## CoIrAl₂ (Fm-3m)
PW91 results
mean density of states in a window of roughly ±0.2 eV centred on EF: 0.415 states/eV per atom
mean magnitude of the group velocity on the Fermi surface: 3.382 10⁵ m/s

## anti-Ruddlesden-Popper Sr₄Sb₂O (I4/mmm)
GGA-PBE results
E_f: -1.58 eV atom⁻¹